DFT results

SrRhN [P42/mmc]
functional: r2SCAN+rVV10
net spin moment: 0.0 Bohr magnetons per atom

PoO(OH)F [P212121]
functional: r2SCAN+rVV10
net spin moment: 0.0 Bohr magnetons per atom

Ga4Al6Sn [I4/mmm]
functional: GGA-PBE
net spin moment: 0.0 Bohr magnetons per atom

Ni2CrSbO6 [R3]
functional: r2SCAN+U
net spin moment: 0.1 Bohr magnetons per atom

Lu2IrSiTe [R3m]
functional: r²SCAN
net spin moment: 0.0 Bohr magnetons per atom

Cs2Ca2Zn2Te7 [C2/m]
functional: r2SCAN+rVV10
net spin moment: 0.0 Bohr magnetons per atom

CsK3AuBi [Cmcm]
functional: r²SCAN
net spin moment: 0.0 Bohr magnetons per atom

α-MnS [Fm-3m]
functional: r²SCAN
net spin moment: 0.0 Bohr magnetons per atom

HgGa3 [R-3m]
functional: r2SCAN+rVV10
net spin moment: 0.0 Bohr magnetons per atom

ThSeS [P42/mmc]
functional: HSE
net spin moment: 0.0 Bohr magnetons per atom

rock-salt SnSe [Fm-3m]
functional: r²SCAN
net spin moment: 0.0 Bohr magnetons per atom

scheelite-type RbIO4
functional: r²SCAN
net spin moment: 0.0 Bohr magnetons per atom

LiAlSiO4 [P6422]
functional: r2SCAN+rVV10
net spin moment: 0.0 Bohr magnetons per atom

MgAl2Te2S2 [P-3m1]
functional: r²SCAN
net spin moment: 0.0 Bohr magnetons per atom

In3SbTe3 [R3m]
functional: r2SCAN+rVV10
net spin moment: 0.0 Bohr magnetons per atom

In2Sn17 [P-1]
functional: r2SCAN+rVV10
net spin moment: 0.0 Bohr magnetons per atom

Nb6CO2 [P-31m]
functional: r²SCAN
net spin moment: 0.0 Bohr magnetons per atom

Sr2MgAl3 [R-3m]
functional: r²SCAN
net spin moment: 0.0 Bohr magnetons per atom

YB3O6 [P63/m]
functional: r²SCAN
net spin moment: 0.0 Bohr magnetons per atom

dolomite-type Mg0.5Cd0.5CO3 [R-3]
functional: r²SCAN
net spin moment: 0.0 Bohr magnetons per atom

HfO2 [P-3m1]
functional: r²SCAN
net spin moment: 0.0 Bohr magnetons per atom

Li2CuBr2Cl [P-3m1]
functional: r2SCAN+rVV10
net spin moment: 0.0 Bohr magnetons per atom

Cu15Si4-type Li15Ge4
functional: r²SCAN
net spin moment: 0.0 Bohr magnetons per atom

ThRuBi [F-43m]
functional: GGA-PBE
net spin moment: 0.0 Bohr magnetons per atom

Cu2Zr5Te12 [P-3m1]
functional: GGA-PBEsol
net spin moment: 0.0 Bohr magnetons per atom

RbIn4BrCl4 [P4]
functional: r2SCAN+rVV10
net spin moment: 0.0 Bohr magnetons per atom

MgGaF3 [R3m]
functional: r²SCAN
net spin moment: 0.0 Bohr magnetons per atom

Cs2CdSnF6 [Fm-3m]
functional: r2SCAN+rVV10
net spin moment: 0.0 Bohr magnetons per atom

KNaZn2P2 [Pmma]
functional: rev-vdW-DF2
net spin moment: 0.0 Bohr magnetons per atom

RuRhCuSn [F-43m]
functional: GGA-PBEsol
net spin moment: 0.0 Bohr magnetons per atom

SrSiF6 [R-3]
functional: r²SCAN
net spin moment: 0.0 Bohr magnetons per atom

Ca2Pt3O8 [R-3m]
functional: r²SCAN
net spin moment: 0.0 Bohr magnetons per atom